DFT results

YInSe3 [P21/m] was studied in WC, where its electron effective mass m* equals 0.22 m0.

Within r2SCAN, YLuNb2O8 [Cm, No. 8] is found to have an electron effective mass m* of 1.22 m0.

Cs2CaMg2S4 [C2/m] was studied in PBEsol, where its electron effective mass m* equals 0.29 m0.

double perovskite Ca2LaTaO6 was studied in PBEsol, where its electron effective mass m* equals 1.18 m0.

Within PBEsol, Cs2NaInBr2Cl4 [I4/mmm] is found to have an electron effective mass m* of 0.38 m0.

Within TASK, LaBiIn2O6 [Imm2, No. 44] is found to have an electron effective mass m* of 0.88 m0.

SnSi3O8 [Pmmm] was studied in mBJ, where its electron effective mass m* equals 0.40 m0.

Within SCAN+rVV10, Cs2AsBr5 [I4mm, No. 107] is found to have an electron effective mass m* of 0.74 m0.

CaHgO2 [P63/mmc, No. 194] was studied in PBEsol, where its electron effective mass m* equals 0.56 m0.

Within WC, LiTiRhSn [F-43m, No. 216] is found to have an electron effective mass m* of 0.90 m0.

HgZnSn2P4 [I-4] was studied in r2SCAN, where its electron effective mass m* equals 0.05 m0.

Within r²SCAN+SOC, HgZnSe2 [I-42d] is found to have an electron effective mass m* of 0.04 m0.

ScZnAsO [R-3m, No. 166] was studied in r²SCAN+D3(BJ), where its electron effective mass m* equals 0.99 m0.

Within TPSS, Mg2AgAlSe4 [I-42m] is found to have an electron effective mass m* of 0.18 m0.

Within mBEEF, Cs2LiInI4 [P2/m, No. 10] (remark: doubtful: it relaxed to a cell whose proportions differ from the given one's by over 8%) is found to have an electron effective mass m* of 0.75 m0.

Sc3O4Br [P4/mmm, No. 123] was studied in PBEsol, where its electron effective mass m* equals 1.01 m0.